Crystal, Space group, Case, Method, Remark, Result
Co-Sn compound Co2Sn3, P63/mmc, "(0001) surface, 12.6 Å thick film", HSE06 hybrid DFT, -, work function 4.28 eV
ordered MnCo2Ga0.75Al0.25, R-3m, "point defect Li_{Ga} (site 2 of 2), substituted fraction x = 1/9", DFT (PBEsol), -, density of states within about 0.4 eV of the Fermi level 0.807 states/eV per atom; spin polarisation near the Fermi level 59.91 %; net spin moment of the cell 46.89 μB; largest spin moment on one atom 2.627 μB
Zn2SiO4 (zinc silicate), I-42m, "(101) surface, 8.1 Å thick film", DFT (PBEsol), -, ionization potential 7.18 eV
Cu-Pd-Au-Sn compound CuPd5AuSn, Amm2, -, DFT-LDA, doubtful: it includes the strain energy of another functional's geometry, energy of mixing from Cu6AuSn and Pd6AuSn in the P-6m2 structure -42.65 meV/atom
potassium indium fluoride KInF3, R-3, -, DFT (PBEsol), -, shear modulus (Hill average) 8.78 GPa; Young's modulus (Hill average) 24.25 GPa; elastic constant C11 59.78 GPa; elastic constant C12 36.98 GPa; elastic constant C13 22.29 GPa; elastic constant C33 37.47 GPa
beryllium cadmium selenide BeCdSe2, Pmn21, "point defect Au_{Be}, substituted fraction x = 1/8", r²SCAN-L, doubtful: it includes the strain energy of another functional's geometry, substitution energy 2.52 eV
Mg-La-Y compound MgLaY, I4mm, "(100) surface, 5.6 Å thick film", HSE06 hybrid DFT, -, work function 2.87 eV
magnesium platinum palladium boride Mg2Pt4Pd2B, I4/mmm, "(101) surface, 13.9 Å thick film", r²SCAN+rVV10, -, work function 5.05 eV
geikielite (magnesium titanate), R-3, "point defect Ga_{Ti}, substituted fraction x = 1/8", r²SCAN+rVV10, -, net spin moment of the cell 1 μB; largest spin moment on one atom 0.187 μB
Ce-Pd-In compound CePd2In, P63/mmc, "(10-10) surface, 8.0 Å thick film", DFT (PBEsol), -, net moment 0.18 μB per atom
La-Y-In-Ga compound LaYInGa, P4mm, "(110) surface, 13.0 Å thick film", HSE06 hybrid DFT, doubtful: it includes the strain energy of another functional's geometry, surface energy 0.94 J/m²
Fe-Pd-Au compound Fe2Pd6Au, Fmmm, "(001) surface, 11.7 Å thick film", HSE06 hybrid DFT, "doubtful: the cells may be in different spin or electronic states, so their differences needn't come from the stated change", net moment 0.96 μB per atom
Ba-Sr-Pd compound BaSr2Pd, Cmcm, "(001) surface, 10.4 Å thick film", HSE12s, -, density of states within about 0.2 eV of the Fermi level 0.776 states/eV per atom
Y3Ni7Ge4, C2/m, "neutral Y vacancy (site 2 of 2), 28-atom cell, from the pure elements", DFT-LDA, doubtful: it includes the strain energy of another functional's geometry, defect formation energy 4.68 eV
Mg-Rh compound MgRh2, P63/mmc, "(10-10) surface, 13.2 Å thick film", HSE12, -, density of states within about 0.2 eV of the Fermi level 0.402 states/eV per atom
strontium iridium germanide Sr2IrGe, Amm2, "point defect V_{Ir} (q = 0), 32 atoms per supercell, pure elements as reference", MACE-MPA-0 (machine-learned potential), -, defect formation energy 0.76 eV